At the PET-MAD-S 1.6 (machine-learned potential) level, orthorhombic Pb2CdSnS4 [Pmm2, no. 25] shows a formation energy from the elements of -0.6 eV atom⁻¹.
According to WC, Rb2CuAuO4 [Amm2] has a formation energy from the elements of -0.9 eV atom⁻¹.
According to r2SCAN meta-GGA, rhombohedral CsRb2Au3Bi2 [R-3m, no. 166] has a formation energy from the elements of -0.5 eV atom⁻¹.
According to HSE06 hybrid DFT, orthorhombic LaNiB2 [Amm2, no. 38] has a formation energy from the elements of -0.2 eV atom⁻¹.
At the r2SCAN+D3(BJ) level, tetragonal Rb2VF4 [I4/mmm, no. 139] (remark: doubtful: it includes the strain energy of another functional's geometry) shows a formation energy from the elements of -3.1 eV atom⁻¹.
According to r2SCAN meta-GGA, tetragonal TiWCN [I4_1md, no. 109] has a formation energy from the elements of -0.8 eV atom⁻¹.
At the HSE06 hybrid DFT level, trigonal Nb2VC3 [P-3m1, no. 164] shows a formation energy from the elements of -0.6 eV atom⁻¹.
At the r2SCAN meta-GGA level, monoclinic Sn2Pt2S7Te [Cm, no. 8] shows a formation energy from the elements of -0.5 eV atom⁻¹.
According to HSE06 hybrid DFT, cubic PtGaSi [F-43m, no. 216] (remark: doubtful: it includes the strain energy of another functional's geometry) has a formation energy from the elements of -0.6 eV atom⁻¹.
At the DFT (PBEsol) level, cubic MgScPdCu [F-43m, no. 216] shows a formation energy from the elements of -0.5 eV atom⁻¹.
According to HSE06 hybrid DFT, tetragonal LaAg2SnGe [I4mm, no. 107] has a formation energy from the elements of -0.5 eV atom⁻¹.
According to r2SCAN meta-GGA, monoclinic Sc6In3PN2 [C2/m, no. 12] has a formation energy from the elements of -1.2 eV atom⁻¹.
At the r2SCAN+rVV10 level, MgHgPb2As3P [P1] (remark: doubtful: it includes the strain energy of another functional's geometry) shows a formation energy from the elements of 0.0 eV atom⁻¹.
At the PET-OMAD-S (machine-learned potential) level, HfSH2 [R3m] shows a formation energy from the elements of -1.0 eV atom⁻¹.
According to r2SCAN meta-GGA, In3Al2N2P3 [R3m] has a formation energy from the elements of -0.4 eV atom⁻¹.
According to HSE06 hybrid DFT, rhombohedral Mg4HgTe5 [R3m, no. 160] has a formation energy from the elements of -0.9 eV atom⁻¹.